With rev-vdW-DF2, we obtain for SiH2Cl on the Co/Si-terminated (100) surface of CoSi (remark: this method missed its lab check) a ΔE_form with SiH4, HCl and H2 gases as the energy reference of -2.28 eV.

Calculations on the reaction CH3CH* → CH2CH* + H* on Co/Si-terminated CoSi2(110) with optB88-vdW//rev-vdW-DF2 (remark: the same calculation in rev-vdW-DF2 missed its lab check) yield a forward activation barrier from the adsorbed reactant of 0.60 eV.